TiP2S6 [Fdd2], hole carriers by r²SCAN+SOC -> Seebeck coefficient at 900 K (doping 1e+18 per cm³) 753 μV/K, Seebeck coefficient at 900 K (doping 1e+19 per cm³) 556 μV/K, Seebeck coefficient at 900 K (doping 1e+20 per cm³) 357 μV/K, Seebeck coefficient at 900 K (doping 1e+21 per cm³) 156 μV/K
HgCd2Se3 [Cc], holes by r²SCAN+SOC (remark: The undoped crystal's own electrons and holes change the coefficient by 10 μV/K or more up to 10¹⁸ per cm³ at 600 K and up to 10¹⁹ at 900 K, and the second set's often at heavier doping and lower temperature too. Those values, of which some even have their sign reversed, hang on the gap, and on giving electrons and holes the same relaxation time. r2SCAN usually makes a gap too narrow. HSE06 gives these bands a gap of 0.81 eV) -> Seebeck coefficient at 900 K (doping 1e+18 per cm³) -134 μV/K, Seebeck coefficient at 900 K (doping 1e+19 per cm³) 287 μV/K, Seebeck coefficient at 900 K (doping 1e+20 per cm³) 282 μV/K, Seebeck coefficient at 900 K (doping 1e+21 per cm³) 127 μV/K
Y3SbO3 [C2/m], electrons by HSE06+SOC -> Seebeck coefficient at 900 K (doping 1e+18 per cm³) 429 μV/K, Seebeck coefficient at 900 K (doping 1e+19 per cm³) -408 μV/K, Seebeck coefficient at 900 K (doping 1e+20 per cm³) -378 μV/K, Seebeck coefficient at 900 K (doping 1e+21 per cm³) -176 μV/K
LaSnF7 [P21/c], n-type carriers by HSE06+SOC -> Seebeck coefficient at 900 K (doping 1e+18 per cm³) -612 μV/K, Seebeck coefficient at 900 K (doping 1e+19 per cm³) -414 μV/K, Seebeck coefficient at 900 K (doping 1e+20 per cm³) -222 μV/K, Seebeck coefficient at 900 K (doping 1e+21 per cm³) -50 μV/K